Computed values

| formula | space group | theory | formation enthalpy [eV/atom] |
|---|---|---|---|
| O5 Sc2 Zr1 | Cmcm | r²SCAN | -3.8 |
| MgHf3B8 | Pmmm | r²SCAN | -0.8 |
| Mg9Ni16O32 | R3 | r2SCAN+U | -1.6 |
| Fr2Rb2Se | R-3m | r²SCAN | -0.7 |
| Mg1 Ni1 Zn1 | Cmcm | r²SCAN | -0.1 |
| Na2BeF4 | Cmcm | r²SCAN | -3.2 |
| HoNiZnSi2 | P4/nmm | r²SCAN | -0.7 |
| RhVO4 | Cmcm | r²SCAN | -1.9 |
| Al2 Ge1 Te1 | I-42d | HSE | -0.3 |
| Be4 Co1 Cu1 O6 | R-3m | r2SCAN+U | -2.4 |
| B2 Ba1 O6 Sn1 | R-3 | HSE | -2.5 |
| Hg1 Pt5 Zn4 | Cmcm | r²SCAN | -0.5 |